First-principles data

1. Y6GaAs2 [P-62m], (10-10) surface, 6.8 Å film: HISS (remark: doubtful: it includes the strain energy of another functional's geometry) surface energy 0.71 J/m²
2. hafnium zirconium nitride (Hf₂Zr₃N₅) [I4/mmm], neutral missing Hf atom (VHf), 50-atom cell, chemical potentials of the pure elements: r2SCAN+SOC (remark: doubtful: it includes the strain energy of another functional's geometry) defect formation energy 1.54 eV
3. Al4 N1 P3 [Amm2], neutral missing P atom (VP) (site 1 of 2), 32-atom cell, chemical potentials of the pure elements: DFT-r2SCAN defect formation energy 3.21 eV
4. LaRhAl₁₁ intermetallic [P1̄], neutral La-on-Al antisite defect (LaAl) (next to 12 Al, 1 La and 1 Rh), 26-atom supercell: r2SCAN-L density of states within about 0.4 eV of the Fermi level 0.425 states/eV per atom
5. Ti₁₂Mo₂FeNi intermetallic [Cmmm]: DFT-r2SCAN energy of formation -0.06 eV per atom
6. Hf₂Cr₃Al intermetallic [R3̄m], neutral missing Al atom (VAl), 24-atom cell, chemical potentials of the pure elements: DFT-r2SCAN defect formation energy 3.90 eV
7. scandium aluminum nitride (Sc₂AlN₃) [C2/m]: DFT-PBEsol energy of formation -1.75 eV per atom
8. Ta₄Ru₅Zn intermetallic [P4/mmm], (110) slab, 8.9 Å slab: DFT-HSE06 (remark: doubtful: it includes the strain energy of another functional's geometry) surface energy 2.25 J/m²